Calculated properties

Cu2 Hf1 Sc3 (#99) by r2SCAN -> average QTAIM charge of Sc 1.12 e, average QTAIM charge of Hf 0.09 e, average QTAIM charge of Cu -1.59 e
La4 Ni3 Pt1 (#25) by r2SCAN -> unscreened Drude plasma energy 4.43 eV, lowest unscreened intraband plasma energy over electric-field directions 3.42 eV, lowest bulk plasmon energy 11.67 eV, localized surface plasmon resonance quality factor −ε_1/ε_2 at 633 nm 0.11, percentage of solar radiation absorbed by an opaque slab 41 %, VLT (10 nm film) 23 %
Bi1 Cl8 Mn2 Tl1 (#2) by r2SCAN+U+rVV10 -> electron density-of-states effective mass 4.2 m_e, effective DOS N_c (T = 300 K) 2.2e+20 per cm³, separation between the lowest conduction band and the next one of the same spin 0.15 eV, hole mass 3.1 m_e, hole DOS mass m_dh 5.1 m_e, N_V (300 K) 2.9e+20 per cm³
Ag1 Au4 Ge3 La2 (#115) by r2SCAN -> interband ε_2 averaged over 800–2500 nm 31
In4 Mg3 Rh1 (#139) by r2SCAN -> hyperbolic spectral bandwidth Δ(ħω) 0.00 eV, interband ε_2 averaged over 800–2500 nm 44
Fe3Cm(BO3)4 (#155) by r2SCAN+U -> magnitude of m_s(Fe) with SOC 4.03 μ_B, Cm-site μ_spin magnitude (incl. SO coupling) 6.29 μ_B
Cl5 S1 Ta1 Tl2 (#107) by r2SCAN+rVV10 -> formation energy relative to the convex hull 0.0 meV per atom, cohesive energy of the solid 3.94 eV atom⁻¹, mass per unit volume 5.63 g/cm^3, DFT+SOC formation energy -1.374 eV atom⁻¹
Sc10Al3Sb3 (P-62m) by r2SCAN -> net magnetization 0.05 μB per atom
Sr3Au4Si2 (C2/m) by r2SCAN -> intraband plasma frequency 2.91 eV, square root of the mean-square Fermi velocity 4.29 ×10⁵ m/s, interconnect figure of merit ρλ 30.4 ×10⁻¹⁶ Ω m², minimum plasma frequency 1.23 eV, max. plasma freq. 4.28 eV, product of bulk resistivity and mean free path (ρ_0λ) along the optimal axis 14.7 ×10⁻¹⁶ Ω m²
SnSbTe4 (C2/m) by r2SCAN+rVV10 -> electronic density of states at the Fermi level N(E_F) 0.51 per eV per atom
Rb3SrZn2F9 (P-3m1) by r2SCAN -> formation energy relative to the convex hull 32 meV per atom, cohesive energy of the solid 4.08 eV atom⁻¹, mass per unit volume 4.50 g/cm^3
Na2CdSn (P63/mmc) by r2SCAN -> electronic density of states N(E_F) with SO coupling 0.06 per eV per atom